Formula & Space group & Case & Theory & Remark & Result \\
\hline
scheelite calcium wolframate & - & uniaxial strain ∥ [001]: -3% & DFT-HSE06 & - & lowest Γ-point phonon frequency excluding acoustic modes (imaginary reported as negative) 91.37 cm-1 \\
NaLiPdF6 & P312 & - & DFT-PBEsol & - & lowest Γ-point phonon frequency excluding acoustic modes (imaginary reported as negative) 108.6 cm-1; mean clamped-ion dielectric constant 2.465; mean long-wavelength refractive index 1.570; birefringence (ne − no) -0.097 \\
tetracobalt nitride (Co4N) & Pm-3m & +0.8% (001) biaxial strain & SevenNet-l3i5 (machine-learned potential) & - & lowest Γ-point phonon frequency excluding acoustic modes (imaginary reported as negative) 87.96 cm-1 \\
intermetallic Cu4ZnAl & C2/m & +0.75% (100) biaxial strain & DFT-r2SCAN & doubtful: it relaxed to a cell whose proportions differ from the given one's by over 8% & lowest Γ-point phonon frequency excluding acoustic modes (imaginary reported as negative) 111.4 cm-1 \\